Simulation summary

[r²SCAN] amorphous 1:1:4 indium-gallium-zinc oxide, In atom (bonded to 5 O; to 6 O without the defect; 3.01 Å from the defect) at an O vacancy holding one H (charge +1; as H on metal; the missing O was bonded to 2 In and 2 Zn; nearest metals In at 1.9 Å, Zn at 2.0 Å, Zn at 2.2 Å, In at 3.0 Å and Ga at 3.0 Å) (remark: such values missed their lab check, which had only other elements; a learned potential made the glass): ¹¹⁵In quadrupolar coupling constant C_Q = 214 MHz, asymmetry η_Q of the quadrupole coupling tensor = 0.62
[r2SCAN+rVV10//rev-vdW-DF2] the reaction CO* → C* + O* on Mo(110) precovered with 2.3 acac per nm², 1.75 nm² cell, acac: acetylacetonate (remark: the same calculation in rev-vdW-DF2 missed its lab check on clean surfaces' barriers; the layer has a lower arrangement that the search missed; the clean surface's cell may differ in width): ΔE_a,app (covered − clean), with gas-phase reference states = -0.11 eV
[r2SCAN+rVV10] bare amorphous Al2O3, etch step *Al + *OH + HCl(g) → *Al-Cl + H2O(g) (HCl turning OH into H2O; once the site has reacted with 1 HCl), at a site with one Al that starts bonded to O at 1.78, O at 1.79, O at 1.86, O at 1.89 and O at 1.90 Å, 1.11 nm² cell (remark: one patch of a glass that a learned potential made): E_HOMO (slab, before reaction, vs. vacuum) = -7.49 eV, lowest unoccupied level of the slab relative to the vacuum level before reaction = -3.10 eV, out-of-plane dipole change per cell at the transition state (relative to the surface before reaction, positive outwards) = -0.25 e Å
[DD-r2SCAN] MgO in Fm-3m, Sc on Mg's site next to Ti on Mg's site, in its lowest form at each charge (remark: the supercell may bias an open shell's anisotropy; not checked against measurements): lowest eigenvalue of the elastic dipole tensor in charge state +1, with the Fermi level at the VBM (positive for lattice expansion) = 7.9 eV, second-largest principal value of the elastic dipole tensor P_ij at q = +1 with the Fermi level at the valence band edge (positive sign for expansion) = 9.3 eV, highest elastic dipole principal value for the defect with charge +1, Fermi level at the top of the valence band (expansion positive) = 10.5 eV
[r2SCAN+rVV10] clean Ir(111), band of the symmetric C-H stretch of CH2 bonded to C and Ir (one mode per cell) at the reacting site after the step ZnEt* → Zn* + Et* (earlier: ZnEt2 dissociates at its bond to Et), computational cell 1.0 nm² in area (remark: such values missed their lab check in r2SCAN+rVV10; noisy force constants; the product may have lower forms): harmonic vibrational wavenumber ν̃ = 2995 cm-1, band position with Morse anharmonic correction = 2859 cm-1, harmonic frequency with H replaced by D = 2176 cm-1
[r²SCAN] Ag in Fm-3m, interstitial N, under 1 bar each of NH3 and H2, if no compound forms (remark: this method missed its lab check on heats of solution): base-10 logarithm of the solid solubility of nitrogen at 100 °C in atoms per matrix atom = -50.2, base-10 logarithm of the solid solubility of nitrogen at 400 °C in atoms per matrix atom = -27.1, base-10 logarithm of the solid solubility of nitrogen at 800 °C in atoms per matrix atom = -16.2
[PBEsol on r2SCAN+rVV10 geometries] perovskite-phase BaTiO₃ with Pb occupying 6 of the Ba sites in 8 formula units, single SQS realization in space group P4mm, no external stress, a ≤ b ≤ c in the pseudocubic frame (remark: not checked against measurements): average BEC of Pb along a = 3.64 e, average Born dynamical charge of Pb along b = 3.64 e, mean Pb Born charge Z* parallel to the c axis = 3.55 e, average BEC of Ba along a = 2.96 e, average Born dynamical charge of Ba along b = 2.96 e, mean Ba Born charge Z* parallel to the c axis = 2.84 e
[PBEsol on HSE06 geometries] monoclinic ZrO₂, nitrogen-for-oxygen substitution adjacent to a hafnium-for-zirconium substitution, charge 0, spin 1/2, on the O site with 3 Zr at a mean 2.09 Å, about C1 symmetry, nucleus: Hf with 6 O at 2.04 to 2.24 Å and 1 N at 2.11 Å, part of the defect, 2.11 Å from the atom with the most spin (remark: this charge is never the stable one; the isotropic part lacks core polarization): ¹⁷⁷Hf isotropic hyperfine parameter a_iso = -20.5 MHz, ¹⁷⁷Hf anisotropic hyperfine parameter b (A∥ = a + 2b) = -0.64 MHz